DFT results

clean Ir(111), band of the rock of CH3 bonded to C (mixed with the bend of CH bonded to two C and Ru; 2 modes per cell) at the reacting site after the step Ru(EtCp)2 → C14H17Ru* + H* (Ru(EtCp)2 dissociates at a C-H bond of an ethyl's CH3), 1.0 nm² cell / DFT (PBEsol) (remark: such values missed their lab check in r2SCAN+rVV10; the product may have lower forms) / intensity-weighted mean harmonic frequency 1032 cm⁻¹
2H-WS2 (P63/mmc), N on S's site, 2H polytype, at the measured lattice, charge 0, C3v symmetry, local vibrational mode: the 3rd highest of 3, mostly of atoms other than the defect's N, in a phonon gap / RPBE (remark: its lab check passed, but had no case like this) / vibrational frequency in the harmonic approximation 194 cm⁻¹
bare Cu2O(111), band of the Cu-O stretch of O bonded to three Cu and Hf (mixed with the symmetric Hf-O stretch of O bonded to three Cu and Hf; the higher in wavenumber of 2 such; one mode per cell) at the reacting site after the step HfCl4 → HfCl3* + Cl*, 1.2 nm² cell / r2SCAN+rVV10 (remark: such values missed their lab check in r2SCAN+rVV10; another termination may be more stable; the product may have lower forms) / vibrational frequency in the harmonic approximation 732 cm⁻¹
(101)-oriented alpha-cristobalite SiO2 with 4.9 Q3 Si-OH surface sites per nm², band of the C-C stretch of CH bonded to two C and Ru (mixed with the bend of CH bonded to two C and Ru; the higher in wavenumber of 2 such; 2 modes per cell) at the reacting site before the step O-Ru(C5H5)* + H2O + H2O → O-Ru(OH)* + CpH + H2O (earlier: RuCp2 binds at O-H and loses Cp as CpH), 1.6 nm² cell / DFT (PBEsol) (remark: such values missed their lab check in r2SCAN+rVV10) / intensity-weighted mean harmonic frequency 1352 cm⁻¹